First-principles data

## bixbyite In2O3, manganese replacing indium, Wyckoff position 24d, 6 O neighbors, mean distance 2.19 Å, chemical potentials referenced to the elemental phases (Δμi = 0)
r²SCAN with HSE06 band edges results
remark: a lower state may be missing; not checked against measurements
formation energy for EF in the middle of the band gap: -1.11 eV
favoured charge state with the Fermi energy at the middle of the band gap: 1 e

## α-As2Se3, lanthanum replacing arsenic, Wyckoff 4e, CN = 3 (Se), ⟨d⟩ = 2.42 Å, μ = μ(pure element) for each species
r²SCAN+rVV10 with HSE06 band edges results
remark: not checked against measurements
formation energy for EF in the middle of the band gap: -4.46 eV
favoured charge state with the Fermi energy at the middle of the band gap: 0.00 e

## rocksalt MgO, cerium replacing magnesium, atoms exchanged with reservoirs of the pure elements
rev-vdW-DF2 with HSE06 band edges results
remark: an unsure finite-size correction; not checked against measurements
formation energy for EF in the middle of the band gap: 1.75 eV
favoured charge state with the Fermi energy at the middle of the band gap: 2 e

## zinc-blende InAs (F-43m), C on As's site, with the pure elements as reservoirs
HSE06 results
remark: not checked against measurements
formation energy for EF in the middle of the band gap: 3.62 eV
favoured charge state with the Fermi energy at the middle of the band gap: -1 e
formation energy at the VBM for charge state -1: 3.84 eV

## anatase TiO2 (I4_1/amd, #141), niobium replacing titanium, atoms exchanged with reservoirs of the pure elements
r²SCAN with HSE06 band edges results
remark: not checked against measurements
formation energy for EF in the middle of the band gap: -0.21 eV
favoured charge state with the Fermi energy at the middle of the band gap: 1 e

## cubic AlSb (F-43m, #216), molybdenum in an interstitial position, atoms exchanged with reservoirs of the pure elements
r²SCAN+rVV10 with HSE06 band edges results
remark: a lower state may be missing; not checked against measurements
formation energy for EF in the middle of the band gap: 2.69 eV
favoured charge state with the Fermi energy at the middle of the band gap: 0.00 e

## monoclinic InAl7N8 (Cm, #8), gold replacing aluminum, ordered alloy, 4-fold N-coordinated 4b site, mean host bond length 1.90 Å, pure-element chemical potentials
rev-vdW-DF2 with HSE06 band edges results
remark: not checked against measurements
formation energy for EF in the middle of the band gap: 7.50 eV
favoured charge state with the Fermi energy at the middle of the band gap: -1 e

## cubic GaAs, hydrogen in an interstitial position, atoms exchanged with reservoirs of the pure elements
HSE06 results
remark: not checked against measurements
formation energy for EF in the middle of the band gap: 1.43 eV
favoured charge state with the Fermi energy at the middle of the band gap: 1 e
formation energy at the VBM for charge state +1: 0.75 eV
formation energy at the VBM for charge state -1: 2.56 eV

## gamma-InSe (R3m), C on Se's site, on the 3a site with 3 In neighbours at a mean 2.65 Å, with the pure elements as reservoirs
rev-vdW-DF2 with HSE06 band edges results
remark: not checked against measurements
formation energy for EF in the middle of the band gap: 4.78 eV
favoured charge state with the Fermi energy at the middle of the band gap: -1 e

## ceria (CeO2) (Fm-3m), Ta on Ce's site, with the pure elements as reservoirs
r²SCAN with HSE06 band edges results
remark: not checked against measurements
formation energy for EF in the middle of the band gap: 1.38 eV
favoured charge state with the Fermi energy at the middle of the band gap: 1 e

## tetragonal PbTiO3, antimony replacing titanium, atoms exchanged with reservoirs of the pure elements
r²SCAN with HSE06 band edges results
remark: not checked against measurements
formation energy for EF in the middle of the band gap: 5.98 eV
favoured charge state with the Fermi energy at the middle of the band gap: 1 e

## cubic SrTiO3 (Pm-3m, #221), aluminum replacing titanium, atoms exchanged with reservoirs of the pure elements
HSE06 results
remark: a hybrid suits this metal reservoir poorly; not checked against measurements
formation energy for EF in the middle of the band gap: 2.08 eV
favoured charge state with the Fermi energy at the middle of the band gap: -1 e
formation energy at the VBM for charge state -1: 3.75 eV